clean (111) surface of iridium, surface Ir atom (bonded to 9 Ir, and to Si of the adsorbate; 0.1 Å above the adsorbate-free surface's top heavy atom) beside reacted SiCl4 (split into Cl3Si (on Ir) and Cl (on Ir)), at a coverage of 0.98/nm² by PBEsol ΔSCF on r2SCAN+rVV10 geometries (remark: its lab check passed, but had no case like this; other products may be lower) → E<sub>B</sub>(Ir 4f7/2) (E<sub>F</sub> = 0, calibrated to one experimental line) 60.55 eV, Ir 4f7/2 binding energy shift relative to the substrate peak -0.26 eV